[LAK on r²SCAN geometries] amorphous ternary oxide containing indium and zinc in a mole ratio of 1 to 2, Zn atom (bonded to 4 O; 3.77 Å from the defect) at interstitial H (charge -1; as H on metal; nearest metals Zn at 1.6 Å, In at 2.2 Å, Zn at 2.4 Å, In at 3.1 Å and Zn at 3.1 Å) (remark: such values missed their lab check; a learned potential made the glass; usually not the lowest form at this charge; the sign means little, as η is near 1): quadrupole coupling C_Q of ⁶⁷Zn = 9.1 MHz